Computed values

| crystal | space group | theory | result |
|---|---|---|---|
| Sb1 Ti1 Y1 | P4/nmm | r2SCAN | number of 4d electrons per yttrium atom in filled states 2.3; normalized first moment of the occupied Y 4d projected density of states about EF -1.90 eV; number of 3d electrons per titanium atom in filled states 2.9; normalized first moment of the occupied Ti 3d projected density of states about EF -1.50 eV; number of 5s electrons per antimony atom in filled states 1.5; normalized first moment of the occupied Sb 5s projected density of states about EF -10.17 eV |
| Al1 Mn1 Ni2 | P4/mmm | r2SCAN | number of 3d electrons per nickel atom in filled states 8.8; normalized first moment of the occupied Ni 3d projected density of states about EF -2.61 eV; number of 3d electrons per manganese atom in filled states 5.6; normalized first moment of the occupied Mn 3d projected density of states about EF -3.15 eV; number of 3p electrons per aluminum atom in filled states 2.6; normalized first moment of the occupied Al 3p projected density of states about EF -4.29 eV |